Calculations on Ti2NbGe6 (space group C222, orthorhombic) with PET-OMAD-S (machine-learned potential) (remark: without LO-TO splitting) yield a highest optical phonon frequency at Γ of 281 1/cm.
With GGA-PBEsol, we obtain for Ca2IrInN (space group P4/mmm, tetragonal) an electronic density of states near the Fermi level (within about 0.4 eV) of 0.440 states/eV per atom.
With HSE12s, we obtain for scheelite-type ZrSiO4 a computed largest energy gap near the Fermi level of 6.341 eV and a computed HOMO-LUMO gap of 6.341 eV. As measured, ZrSiO4 (phase not stated) has a band gap of 6.5 eV (approximate).
Calculations on a neutral Pt antisite on the Ge site (8-fold site) in Pt6Ge3Si (space group C2/m, monoclinic) (30-atom simulation cell) with r²SCAN+SOC yield an electronic density of states near the Fermi level (within about 0.4 eV) of 0.334 states/eV per atom.